First-principles data

Crystal, System, Theory, Remark, ¹¹⁵In quadrupolar coupling constant C_Q [MHz]
amorphous InGaZnO4 (cooled at 270 K/ps), "In atom (bonded to 5 O at 2.07 to 2.33 Å) (the higher in coupling of 2 such), defect-free, quenched sample 4", LAK on r²SCAN geometries, "such values missed their lab check, which had only other elements; a learned potential made the glass", 415